Calculated properties

the gas-phase protolysis Ru(CH2CHCH2)2(cod) + HCOOH → Ru(CH2CHCH2)(HCOO)(cod) + CH3CHCH2 (cod: 1,5-cyclooctadiene) was studied in ωB97X-D3(BJ), where its d(Ru–O) of the new bond in the first product equals 2.17 Å, its Mayer bond order between the newly bonded Ru and O atoms in the first product equals 0.90, its Hirshfeld partial charge on the Ru atom of the first product equals 0.46 e, its new H–C bond length in the second product equals 1.10 Å and its Mayer bond order of the second product's new hydrogen–carbon bond equals 0.96.

the protonolysis reaction RuF5(g) + H2O2(g) → Ru(OOH)F4(g) + HF(g) was studied in ωB97X-D3(BJ), where its d(Ru–O) of the new bond in the first product equals 1.85 Å, its Mayer bond order between the newly bonded Ru and O atoms in the first product equals 1.20, its Hirshfeld partial charge on the Ru atom of the first product equals 0.95 e, its new H–F bond length in the second product equals 0.93 Å and its Mayer bond order of the second product's new hydrogen–fluorine bond equals 0.97.

Within ωB97X-V, the transition state of the gas-phase ligand exchange Ru(acac)2(CO)2 + AlCl3 → Ru(acac)Cl(CO)2 + Al(acac)Cl2 (singlet path, step 1 of 2; acac: acetylacetonate) is found to have a length of the Ru–O bond that is cleaved in the reaction of 2.10 Å, a Ru-O Mayer bond order (bond broken by the reaction) of 0.46, a length of the Al–Cl bond that is cleaved in the reaction of 2.15 Å, an Al-Cl Mayer bond order (bond broken by the reaction) of 0.97, a r_Ru–Cl (bond formed during the reaction) of 3.11 Å and a Mayer bond order of the new Ru–Cl bond made by the reaction of 0.17.

the protonolysis reaction RuO(OH)2F2(g) + H2O(g) → RuO(OH)3F(g) + HF(g) was studied in ωB97X-D3(BJ), where its d(Ru–O) of the new bond in the first product equals 1.86 Å, its Mayer bond order between the newly bonded Ru and O atoms in the first product equals 0.96, its Hirshfeld partial charge on the Ru atom of the first product equals 0.92 e, its new H–F bond length in the second product equals 0.93 Å and its Mayer bond order of the second product's new hydrogen–fluorine bond equals 0.97.